Simulation summary

P substituting for Te (next to 3 Ge and 3 Sc) in ScGe2SbTe5 in P3m1 (20% P) was studied in rev-vdW-DF2, where its calculated gap between filled and empty levels equals 0.000 eV.

Within r²SCAN, Ni4Bi3AsP4 in P1 (remark: doubtful: it includes the strain energy of another functional's geometry) is found to have an energy of mixing from NiAsP and NiBiP in the Pca21 structure of 36.60 meV/atom.

LiMn3O8Zn2 in No. 160 was studied in PBEsol, where its density of states within about 0.4 eV of the Fermi level equals 0.241 states/eV per atom, its spin polarisation near the Fermi level equals -84.44 % and its largest spin moment on one atom equals 2.483 μB.

Within PBEsol, a neutral missing Mo atom (v_Mo) in Cr3Si-type Mo3Pt (32-atom cell, Pt-rich) is found to have a formation energy of 2.41 eV.

calcium carbide (CaC2) in No. 139 was studied in HSE06, where its calculated band gap equals 2.62 eV.

Within MEAM (force field), Co4Fe2Ni (100) in No. 12 (14.9 Å film) is found to have a surface energy of 2.27 J/m2.

Si4VW (100) in No. 65 (11.2 Å film) was studied in PBEsol, where its density of states within about 0.2 eV of the Fermi level equals 0.667 states/eV per atom.

The (111) face of cesium hexabromoselenate (Cs2SeBr6) in No. 225 (18.5 Å film) was studied in HSE06@PBE, where its calculated band gap equals 2.78 eV.

Within MACE-MPA-0 (machine-learned potential), MoSi6W2 in No. 69 is found to have a bulk modulus of 288 GPa.

Within r2SCAN+rVV10, Ni2SbTe2 in P63/mmc is found to have a density of states within about 0.2 eV of the Fermi level of 0.443 states/eV per atom.

RuVZr in No. 189 was studied in r²SCAN, where its calculated band gap equals 0.00 eV.

AlAsGaSb (11-20) in No. 156 (6.2 Å film) was studied in LAK, where its electron affinity equals 4.54 eV.

Within r2SCAN+D3(BJ), AgAu11In2Sn2 in I4/mmm (remark: doubtful: it includes the strain energy of another functional's geometry) is found to have a formation energy of -0.06 eV/atom.

Within PBEsol, Hf4Sn3 in No. 191 is found to have a density of 11.81 g/cm³, a mean distance to the nearest neighbour of 2.844 Å, a lattice constant a of 5.732 Å, a lattice constant c of 5.289 Å and a mean distance from Sn to its 12 nearest neighbours of 3.055 Å.

Neutral N in an interstitial position (N_i) in θ-Al2Cu (24-atom cell) was studied in PBEsol, where its density of states within about 0.4 eV of the Fermi level equals 0.316 states/eV per atom.

CdO4Zn3 (11-20) in No. 156 (8.4 Å film) was studied in PBE0+D3(BJ)-ATM, where its ionization energy equals 7.16 eV.

Within PBEsol, MoRu in No. 187 is found to have a lattice constant a of 2.738 Å, a lattice constant c of 4.398 Å, a density of 11.46 g/cm³, a mean distance to the nearest neighbour of 2.708 Å and a shortest distance between two atoms of 2.708 Å.

Within PBEsol, Li2AgAuO2 in Fmmm is found to have a calculated band gap of 1.36 eV.

CaSb2Zn2 (10-11) in No. 164 (6.9 Å film) was studied in SevenNet-0 (machine-learned potential), where its surface energy equals 0.27 J/m2.

Experimentally, Cu (Fm-3m) has a mean surface energy of 1.6 J/m² (solid just below melting point, approximate). The (110) surface of Cu in Fm-3m (3.8 Å film) was studied in r²SCAN (remark: doubtful: it includes the strain energy of another functional's geometry), where its surface energy equals 1.78 J/m2.

Mn on the Ru site (Mn_Ru) in GeRuS in No. 31 (25% Mn) was studied in r²SCAN, where its lattice constant a equals 3.018 Å, its lattice constant b equals 5.282 Å, its lattice constant c equals 6.079 Å, its mean distance from the doped site to its 6 nearest neighbours equals 2.445 Å and its change in volume per atom equals 1.325 %.

Within PBEsol, a neutral missing P atom (v_P) (site 2 of 2) in In4P3Sb in No. 121 (32-atom cell) (remark: doubtful) is found to have a net spin moment of the cell of 0.323 μB and a largest spin moment on one atom of 0.021 μB.

Within r²SCAN, a neutral Al vacancy in Ga3AlO6 in Cm (40-atom cell) is found to have a net spin moment of the cell of 3 μB and a largest spin moment on one atom of 0.590 μB.

Sb2SrZn2 (11-20) in No. 164 (9.1 Å film) was studied in PBEsol (remark: doubtful: it includes the strain energy of another functional's geometry), where its surface energy equals 0.50 J/m2.

Within PBEsol+D3, AsLaTe (010) in No. 62 (6.2 Å film) (remark: doubtful: it includes the strain energy of another functional's geometry) is found to have a surface energy of 1.29 J/m2.

A 2D sheet of antimony telluride (Sb2Te3) was studied in PBEsol, where its ionization energy equals 4.85 eV.

Within PBEsol, a (100)-oriented slab of CoNiSi4 (about 8 Å thick ({110} on the underlying cubic axes)) is found to have a lattice constant a of 3.762 Å, a lattice constant b of 10.74 Å, a mean distance to the nearest neighbour of 2.294 Å and a height between the outermost atoms of 5.791 Å.

Within HSE06@PBE, Al7BN8 in No. 156 is found to have a calculated band gap of 5.25 eV.

GeSn (010) in No. 11 (8.8 Å film, hydrogen-capped) was studied in PBE, where its distance between the film's outermost nuclei other than H equals 6.746 Å and its shortest distance between two atoms other than H equals 2.478 Å.

Measurements on SiO2 (amorphous) find an ionisation energy of 9.4 eV. Within HSE06@PBE, the (0001) face of low quartz (silica) (7.3 Å film) is found to have an ionization energy of 9.88 eV.

Within LDA, L10 GaMn (110) in No. 123 (11.3 Å film) (remark: doubtful: it includes the strain energy of another functional's geometry) is found to have a surface energy of 1.81 J/m2.

CsRbF2 in R-3m was studied in WC, where its volume equals 24.3 Å³/atom.